PET-OMat-S (machine-learned potential) run on RuCo4Al4Si in Amm2 finished: vt (polycrystal) = 4.019 km/s, θD from elastic constants = 583.8 K
MACE-MPA-0 (machine-learned potential) run on Bi3Sb3Te8 in C2/m finished: vt (polycrystal) = 1.601 km/s, θD from elastic constants = 161.7 K